First-principles data

Within r²SCAN, the Pt-Ni-Ru compound Pt2NiRu5 in I4/mmm is found to have a lowest zone-center optical phonon frequency (negative if imaginary) of 93.08 1/cm.

Within r²SCAN, BaLi2SiS4 in I-42m (on the lattice of Li2RaSiS4) (remark: without LO-TO splitting) is found to have a maximum zone-center phonon frequency (no LO-TO splitting) of 499 1/cm.

ordered ZnSe0.5Te0.5 in R3m (+2% biaxial strain in the (0001) plane) was studied in GGA-PBEsol, where its calculated bandgap equals 0.5 eV. When unstrained ZnSe0.5Te0.5 (alloy, F-43m) is measured, the band gap is 2.3 eV.

YNi2Si2 (yttrium nickel silicide) in I4/mmm (+2% biaxial strain in the (110) plane) was studied in r²SCAN, where its D(E) averaged from about 0.2 eV below to about 0.2 eV above EF equals 0.627 states/eV per atom, its strain-induced change in total energy equals 8.977 meV atom⁻¹ and its average in-plane stress (σxx + σyy)/2 (tensile > 0) equals 4.533 GPa.

ordered Hf0.25Ti0.75P in Pm-3m was studied in r²SCAN+rVV10+SOC, where its D(E) averaged from about 0.2 eV below to about 0.2 eV above EF equals 0.588 states/eV per atom.

AgCu2Cl4 in I-4 was studied in r²SCAN, where its volume equals 23 A^3/atom.

Ti2GeO6 in P-31m was studied in HSE, where its formation enthalpy equals -2.6 eV per atom.

Al2Se5 (aluminum selenide) in I4/m (+2% uniaxial strain along [100]) was studied in r²SCAN+D4, where its orientationally averaged electronic relative permittivity εr,∞ equals 7.969 and its mean long-wavelength refractive index equals 2.823.

Within MACE-MPA-0 (machine-learned potential), Zn5HgO6 in C2/m is found to have a volume of 11 A^3/atom.

Within SevenNet-0 (machine-learned potential), La2C (lanthanum carbide) in P4/mmm is found to have an incompressibility of 59 GPa.

Zn3HgS3Te in R3m (-1.6% uniaxial strain along [1-100]) was studied in HSE (remark: doubtful: the gap is so narrow that the bands may be crossed or inverted), where its calculated smallest direct gap equals 0.227 eV.

Within PET-OMAD-S (machine-learned potential), Cd5STe4 in I-4 is found to have a formation enthalpy of -0.4 eV per atom.